At the DFT (PBEsol) level, triclinic Ga1 In1 N4 O2 P2 [P1] shows a mean electron mass of 0.52 m_e.

At the DFT-LDA level, hexagonal Mo1 S1 Se1 [P6₃mc] shows a mean electron mass of 0.53 m_e.

At the rev-vdW-DF2 level, monoclinic Bi4 Br1 I3 Se4 [Pm] shows a mean electron mass of 0.30 m_e.

According to DFT-LDA, a free-standing 2D crystal of monoclinic ordered MoS₁.₅Te₀.₅ [Cm] (2L) has a mean electron mass of 0.68 m_e.